Relaxed structures from a DFT study of Bi on P's site at the In core of the 30° Shockley partial in InP (F-43m)

They can include metastable forms and reference structures, such as a clean host or a free molecule. Learned potentials proposed many of the starting structures, and made any amorphous part.

The defect in the dipole's cell (BiIn288P287, charge +3, net moment 1 μB), relaxed in r2SCAN:
576
Lattice="22.3452 -20.4671 0.9988 21.172 20.4671 -0.9253 0 0 16.707" pbc="T T T"
P 13.004 9.773 -0.398
In 15.431 10.614 -0.282
In 29.904 10.651 -0.339
P 15.459 13.183 -0.278
P 17.895 6.386 -0.22
P 25.141 6.376 -0.172
In 20.31 7.228 -0.179
In 27.537 7.237 -0.223
P 20.281 9.784 -0.21
P 27.51 9.785 -0.246
In 22.693 10.63 -0.199
P 22.695 13.186 -0.176
In 17.885 14.03 -0.195
In 25.101 14.038 -0.204
P 22.809 2.968 -0.082
In 17.969 3.835 -0.141
In 25.204 3.825 -0.092
P 17.957 16.598 -0.119
P 25.125 16.592 -0.132
In 20.387 17.47 -0.088
In 15.862 0.442 0.044
In 30.117 0.462 0.033
P 13.523 -0.477 0.141
P 27.762 -0.455 0.075
P 20.544 -0.429 0.056
In 22.945 0.417 0.053
P 18.296 -3.824 0.209
P 25.567 -3.845 0.223
In 20.702 -2.98 0.181
In 13.547 -3.03 0.291
In 27.98 -3.009 0.277
P 30.484 -7.285 0.409
P 32.897 -3.866 0.415
In 11.173 -6.557 0.478
In 32.899 -6.441 0.504
P 11.225 -4.045 0.488
P 8.736 -7.279 0.615
In 35.36 -3.192 0.741
In 6.344 -3.005 0.728
Bi 35.315 -0.331 0.822
P 6.39 -0.444 0.86
In 4.059 0.468 0.972
P 42.94 -0.435 1.064
In 40.559 0.451 1.121
P 4.408 3 1.229
In 6.862 3.825 1.298
P 6.919 6.38 1.42
In 35.964 3.928 1.49
P 35.979 6.467 1.536
P 9.973 -0.635 1.626
In 9.358 7.184 1.623
P 11.894 2.918 1.719
In 31.124 7.329 1.739
P 31.126 9.861 1.743
In 11.791 10.633 1.676
P 33.515 3.274 1.806
P 14.245 6.376 1.771
P 16.653 9.781 1.817
In 26.306 10.635 1.85
In 14.304 3.819 1.852
P 21.525 6.378 1.918
P 28.757 6.401 1.863
In 16.668 7.221 1.857
In 23.931 7.228 1.916
P 23.902 9.782 1.888
In 19.072 10.628 1.876
P 19.089 13.189 1.896
P 26.302 13.187 1.871
In 21.505 14.042 1.919
P 19.187 2.976 1.97
P 26.419 2.97 2.005
In 21.594 3.825 1.996
In 28.796 3.852 1.951
P 21.562 16.602 1.996
In 23.977 17.468 1.981
In 12.244 0.409 2.144
In 26.546 0.421 2.147
In 21.956 -16.608 2.223
P 31.178 -0.478 2.192
P 16.954 -0.422 2.193
P 24.164 -0.445 2.152
In 19.354 0.429 2.152
P 19.536 -17.463 2.258
P 22.01 -14.053 2.32
In 24.429 -13.209 2.333
In 21.992 -6.388 2.345
P 21.924 -3.835 2.275
In 17.104 -2.973 2.303
In 24.332 -2.997 2.294
In 17.217 -13.158 2.378
P 24.441 -10.651 2.371
P 17.203 -10.614 2.416
In 19.616 -9.777 2.368
In 26.862 -9.818 2.423
P 26.844 -7.256 2.399
P 19.581 -7.226 2.357
In 14.752 -6.389 2.443
P 29.222 -3.853 2.394
P 14.709 -3.837 2.406
In 33.274 0.854 2.4
In 29.263 -6.422 2.48
In 9.959 -3.098 2.47
In 31.646 -3.011 2.46
P 31.721 -10.707 2.571
In 12.371 -9.791 2.563
P 34.155 -7.254 2.615
P 12.355 -7.25 2.604
In 7.53 -6.432 2.713
In 36.592 -6.441 2.806
P 7.556 -3.883 2.767
In 7.821 0.427 2.793
P 36.641 -3.864 2.86
In 39.084 -3.006 2.957
P 2.969 -0.44 3.078
In 0.589 0.44 3.12
P 39.283 -0.438 3.153
In 36.932 0.521 3.218
P 8.136 2.925 3.371
P 37.122 3.048 3.557
In 34.78 7.306 3.647
In 10.594 3.714 3.747
P 10.584 6.298 3.734
P 32.337 6.593 3.844
In 13.001 7.194 3.843
P 13.006 9.77 3.782
In 29.916 10.678 3.846
In 32.31 4.093 3.907
P 27.522 9.802 3.932
In 15.431 10.616 3.896
P 15.458 13.185 3.903
P 15.53 2.97 3.978
P 30.015 2.993 4.038
In 17.954 3.817 4.041
P 17.889 6.374 3.958
P 25.15 6.383 4.006
In 20.306 7.224 3.999
In 27.544 7.252 3.953
P 20.285 9.782 3.967
In 22.698 10.635 3.978
P 22.712 13.195 3.999
In 17.88 14.039 3.98
In 25.122 14.054 3.972
P 17.933 16.606 4.048
P 25.186 16.615 4.043
P 22.816 2.972 4.096
In 25.208 3.831 4.085
In 20.364 17.463 4.086
P 20.587 -0.434 4.232
In 15.665 0.427 4.244
In 22.975 0.423 4.236
P 23.136 -17.473 4.308
In 25.56 -16.612 4.323
P 27.686 -0.465 4.287
In 30.027 0.43 4.282
In 18.365 -16.578 4.36
P 25.629 -14.056 4.426
In 20.815 -13.186 4.413
P 23.202 -7.24 4.442
In 18.379 -6.382 4.449
P 25.554 -3.852 4.402
P 18.319 -3.832 4.385
In 20.719 -2.985 4.36
P 13.225 -0.431 4.369
P 18.399 -14.029 4.454
In 28.055 -13.218 4.499
P 28.085 -10.655 4.521
P 20.814 -10.633 4.455
In 16.006 -9.774 4.517
In 23.23 -9.795 4.456
P 15.975 -7.23 4.514
In 25.618 -6.41 4.476
In 13.475 -2.979 4.473
In 27.965 -3.014 4.456
P 13.604 -10.63 4.613
In 30.513 -9.822 4.638
P 30.521 -7.242 4.583
P 32.971 -3.765 4.584
In 32.941 -6.366 4.675
In 11.11 -6.343 4.666
P 11.056 -3.757 4.682
P 8.73 -7.243 4.797
In 6.432 -3 4.897
In 35.428 -3.001 4.946
P 6.731 -0.441 4.986
In 4.288 0.427 5.117
P 42.863 -0.442 5.237
P 35.757 -0.442 5.301
In 40.485 0.442 5.276
In 33.524 0.703 5.441
P 4.446 2.98 5.395
In 6.887 3.812 5.454
P 6.932 6.375 5.582
In 35.97 3.97 5.661
P 35.979 6.495 5.729
In 9.364 7.192 5.79
In 11.793 10.648 5.847
P 11.845 2.884 5.926
P 33.568 3.173 5.92
P 31.124 9.875 5.935
In 14.276 3.789 6.041
P 14.233 6.354 5.953
P 28.752 6.41 6.044
In 16.658 7.21 6.032
In 31.117 7.347 5.952
P 16.65 9.774 5.992
In 19.069 10.628 6.049
In 26.305 10.63 6.028
P 19.193 2.976 6.144
In 28.788 3.862 6.105
P 21.527 6.378 6.094
In 23.932 7.227 6.091
P 23.901 9.78 6.064
P 19.089 13.191 6.066
P 26.296 13.18 6.054
In 21.507 14.045 6.089
In 23.98 17.479 6.137
P 26.414 2.973 6.188
In 21.599 3.825 6.172
P 21.565 16.606 6.158
P 16.973 -0.432 6.292
P 31.426 -0.404 6.324
In 19.366 0.428 6.292
P 19.523 -17.474 6.433
In 21.941 -16.605 6.399
P 24.151 -0.445 6.358
In 26.528 0.425 6.368
P 22.003 -14.05 6.496
In 24.421 -13.196 6.51
P 24.444 -10.64 6.546
P 19.581 -7.225 6.543
In 21.993 -6.388 6.528
P 14.709 -3.846 6.533
P 21.925 -3.834 6.464
In 17.102 -2.981 6.46
In 24.333 -2.996 6.479
In 17.224 -13.155 6.558
P 17.205 -10.612 6.602
In 19.618 -9.775 6.551
In 26.867 -9.806 6.601
P 26.859 -7.242 6.574
In 14.757 -6.396 6.6
P 29.247 -3.832 6.562
In 31.664 -2.964 6.614
In 12.107 0.402 6.564
P 31.726 -10.697 6.743
In 12.373 -9.799 6.695
P 12.358 -7.258 6.692
In 29.281 -6.404 6.652
P 34.159 -7.236 6.787
In 7.524 -6.446 6.908
In 9.925 -3.096 6.911
In 36.593 -6.423 6.979
P 7.527 -3.902 6.99
P 36.65 -3.847 7.041
In 39.096 -3.006 7.148
P 2.985 -0.425 7.165
In 0.59 0.44 7.235
In 7.684 0.446 7.216
P 39.307 -0.443 7.367
In 36.956 0.492 7.399
P 8.094 2.964 7.571
P 9.934 -0.626 7.735
P 37.116 3.025 7.712
In 34.767 7.334 7.83
In 10.564 3.738 7.942
P 10.576 6.317 7.91
In 32.337 3.965 8.022
P 32.362 6.493 8.001
In 12.998 7.204 8.017
P 13.006 9.78 7.954
In 29.902 10.655 8.041
P 17.897 6.384 8.131
In 27.535 7.24 8.137
P 20.283 9.784 8.141
P 27.509 9.788 8.114
In 15.432 10.623 8.068
P 15.462 13.194 8.072
In 25.102 14.038 8.148
P 15.558 2.974 8.151
P 30.004 3.011 8.205
In 17.969 3.834 8.212
P 25.14 6.38 8.188
In 20.311 7.229 8.173
In 22.694 10.631 8.153
P 22.697 13.186 8.174
In 17.889 14.039 8.155
P 17.958 16.606 8.229
P 25.126 16.592 8.218
P 22.81 2.97 8.278
In 25.204 3.829 8.268
In 20.389 17.47 8.262
P 20.542 -0.428 8.421
P 27.807 -0.447 8.439
In 15.861 0.442 8.398
In 22.942 0.419 8.43
In 30.165 0.474 8.385
P 23.139 -17.474 8.472
In 18.361 -16.591 8.537
In 25.567 -16.614 8.48
In 20.701 -2.979 8.538
P 13.523 -0.477 8.496
P 25.631 -14.057 8.59
P 18.4 -14.04 8.631
In 20.814 -13.189 8.593
P 20.82 -10.635 8.632
In 23.236 -9.792 8.634
P 23.215 -7.235 8.618
In 18.364 -6.376 8.628
P 18.296 -3.823 8.564
P 25.578 -3.839 8.578
In 13.547 -3.029 8.646
In 27.994 -3.004 8.628
In 28.062 -13.229 8.665
P 28.088 -10.662 8.695
In 15.99 -9.769 8.695
P 15.955 -7.22 8.695
In 25.632 -6.4 8.651
P 13.573 -10.594 8.795
In 30.514 -9.824 8.813
P 30.521 -7.243 8.759
In 11.173 -6.556 8.834
P 11.224 -4.045 8.843
P 32.963 -3.77 8.751
In 32.94 -6.369 8.851
P 8.735 -7.276 8.981
In 6.344 -3.004 9.08
In 35.417 -3.023 9.125
P 6.393 -0.443 9.208
In 4.062 0.471 9.316
P 35.693 -0.446 9.433
P 42.932 -0.435 9.411
In 40.545 0.439 9.457
P 4.41 3.003 9.579
In 6.864 3.829 9.649
In 35.993 3.955 9.822
P 6.922 6.385 9.771
P 35.979 6.482 9.891
P 9.972 -0.635 9.979
In 33.552 0.675 9.992
In 9.361 7.191 9.974
In 11.793 10.646 10.024
P 11.893 2.918 10.071
P 33.58 3.157 10.104
P 14.245 6.376 10.122
In 31.148 7.285 10.115
P 31.135 9.826 10.108
In 14.303 3.819 10.204
P 28.761 6.403 10.221
In 16.669 7.218 10.206
P 16.655 9.777 10.162
P 23.898 9.785 10.243
In 19.072 10.627 10.226
In 26.302 10.637 10.207
P 19.092 13.188 10.243
P 26.3 13.189 10.226
P 19.184 2.977 10.325
In 28.797 3.858 10.295
P 21.521 6.381 10.273
In 23.926 7.232 10.271
In 21.508 14.041 10.27
P 21.565 16.6 10.345
In 23.979 17.468 10.332
P 26.426 2.968 10.361
In 21.591 3.828 10.351
P 16.949 -0.424 10.549
P 24.201 -0.438 10.513
P 31.398 -0.44 10.52
In 12.242 0.409 10.497
In 19.347 0.43 10.51
In 26.597 0.419 10.52
P 19.532 -17.474 10.61
In 21.95 -16.608 10.572
P 21.932 -3.831 10.629
In 24.341 -2.992 10.648
P 22.008 -14.053 10.672
In 17.223 -13.16 10.73
In 24.429 -13.205 10.685
P 24.446 -10.646 10.723
In 19.618 -9.776 10.721
P 19.585 -7.225 10.71
In 21.996 -6.385 10.698
P 29.251 -3.836 10.744
In 17.101 -2.974 10.657
P 17.205 -10.616 10.769
In 26.868 -9.809 10.775
P 26.86 -7.244 10.75
In 14.75 -6.392 10.797
In 29.282 -6.409 10.831
P 14.708 -3.84 10.761
In 9.958 -3.097 10.825
In 31.68 -3.008 10.807
P 31.725 -10.697 10.922
In 12.369 -9.795 10.918
P 12.353 -7.254 10.959
P 34.159 -7.237 10.964
In 7.526 -6.426 11.072
P 7.554 -3.878 11.122
In 7.819 0.428 11.145
In 36.595 -6.427 11.152
P 36.654 -3.85 11.215
In 39.099 -3.007 11.315
P 2.981 -0.441 11.422
P 39.303 -0.439 11.52
In 0.605 0.442 11.454
In 36.948 0.499 11.523
P 8.135 2.925 11.722
P 37.114 3.031 11.893
In 34.776 7.295 12.004
In 10.593 3.714 12.099
P 10.583 6.298 12.084
P 13.005 9.768 12.129
In 32.354 3.912 12.246
P 32.374 6.447 12.187
In 13 7.193 12.193
In 15.432 10.604 12.24
In 29.918 10.67 12.196
P 15.464 13.17 12.237
P 15.527 2.97 12.331
P 17.886 6.374 12.311
In 27.541 7.252 12.308
P 20.282 9.784 12.321
P 27.52 9.801 12.286
In 22.694 10.637 12.333
In 17.884 14.028 12.33
In 25.118 14.056 12.327
P 22.816 2.972 12.447
P 30.009 2.993 12.392
In 17.951 3.818 12.395
In 25.208 3.834 12.436
P 25.147 6.384 12.358
In 20.302 7.225 12.353
P 22.709 13.196 12.354
P 17.943 16.594 12.401
P 25.184 16.616 12.398
In 20.372 17.455 12.44
P 20.591 -0.434 12.583
P 27.825 -0.448 12.626
In 15.66 0.426 12.598
In 22.98 0.423 12.582
In 30.198 0.463 12.617
P 23.138 -17.471 12.654
In 18.361 -16.588 12.711
In 25.562 -16.61 12.672
P 18.319 -3.833 12.738
In 20.72 -2.985 12.712
P 13.221 -0.433 12.723
P 25.63 -14.055 12.776
P 18.398 -14.037 12.807
In 20.814 -13.188 12.767
P 20.816 -10.633 12.808
In 23.233 -9.792 12.807
P 23.209 -7.235 12.793
In 18.377 -6.384 12.801
In 25.627 -6.402 12.826
P 25.572 -3.841 12.752
In 13.473 -2.981 12.827
In 27.987 -3.007 12.806
In 28.056 -13.217 12.851
P 28.087 -10.654 12.874
In 16.002 -9.782 12.869
P 15.973 -7.236 12.867
P 30.525 -7.241 12.938
P 32.982 -3.767 12.945
P 13.598 -10.641 12.967
In 30.515 -9.821 12.992
In 32.947 -6.369 13.033
In 11.108 -6.345 13.02
P 11.054 -3.759 13.036
P 8.729 -7.25 13.149
In 6.429 -2.996 13.252
In 35.446 -3.004 13.307
P 6.731 -0.438 13.339
In 4.287 0.427 13.469
P 42.913 -0.451 13.578
P 35.743 -0.427 13.584
In 40.554 0.443 13.605
P 4.443 2.98 13.747
In 6.885 3.808 13.807
P 6.929 6.369 13.934
In 35.98 3.969 14.013
P 35.98 6.494 14.082
In 9.362 7.184 14.142
In 11.79 10.632 14.198
P 11.842 2.884 14.279
P 33.596 3.113 14.337
P 14.23 6.353 14.305
In 31.138 7.302 14.267
P 16.647 9.772 14.344
P 31.131 9.839 14.268
In 14.274 3.789 14.394
P 21.524 6.379 14.446
P 28.757 6.405 14.39
In 16.656 7.209 14.386
In 23.929 7.228 14.444
P 23.898 9.78 14.418
In 19.066 10.624 14.404
In 26.301 10.63 14.38
P 19.087 13.188 14.421
P 26.294 13.18 14.407
In 21.505 14.043 14.446
P 19.191 2.976 14.496
P 26.414 2.967 14.531
In 21.597 3.826 14.523
In 28.785 3.86 14.471
P 21.566 16.604 14.517
In 23.98 17.479 14.493
P 16.971 -0.433 14.643
In 19.364 0.428 14.64
In 21.948 -16.603 14.749
P 24.174 -0.443 14.689
P 31.433 -0.448 14.737
In 26.561 0.417 14.678
In 33.704 0.617 14.657
P 19.533 -17.471 14.783
P 22.006 -14.049 14.848
P 21.928 -3.833 14.814
In 17.101 -2.982 14.812
In 24.338 -2.996 14.826
In 17.225 -13.155 14.909
In 24.423 -13.198 14.861
P 24.441 -10.642 14.899
In 19.618 -9.774 14.902
P 19.582 -7.224 14.894
P 26.851 -7.249 14.926
In 21.994 -6.387 14.878
P 14.708 -3.849 14.885
P 29.235 -3.847 14.919
In 12.105 0.402 14.918
P 17.205 -10.611 14.954
In 12.371 -9.805 15.048
In 26.864 -9.812 14.953
P 12.357 -7.264 15.045
In 14.756 -6.399 14.953
In 29.272 -6.419 15.005
In 31.659 -3.021 14.988
P 31.721 -10.707 15.096
P 34.153 -7.257 15.144
In 36.597 -6.469 15.316
In 7.522 -6.444 15.257
P 7.524 -3.9 15.342
In 9.924 -3.096 15.265
P 36.658 -3.905 15.377
In 39.094 -3.04 15.501
P 2.993 -0.426 15.522
In 37.172 0.571 15.529
In 0.601 0.44 15.595
In 7.68 0.445 15.573
P 39.422 -0.482 15.699
P 8.091 2.962 15.925
P 9.932 -0.626 16.09
P 37.159 3.067 16.057
In 34.764 7.328 16.188
In 10.562 3.735 16.296
P 10.574 6.313 16.265
In 32.324 3.983 16.391
P 32.352 6.508 16.352
In 12.996 7.198 16.372
P 15.558 2.974 16.504
P 29.997 3.003 16.559
P 23.138 -17.475 16.826
In 25.566 -16.619 16.835
In 18.392 -16.555 16.887
P 25.625 -14.065 16.943
In 20.828 -13.177 16.947
P 18.413 -14.014 16.986
In 28.055 -13.243 17.019
P 28.072 -10.68 17.049
P 20.823 -10.627 16.985
In 15.989 -9.769 17.048
In 23.238 -9.79 16.988
P 15.955 -7.22 17.048
P 23.211 -7.236 16.971
In 18.365 -6.377 16.98
In 25.627 -6.404 17.005
P 13.574 -10.597 17.148
In 30.497 -9.856 17.168
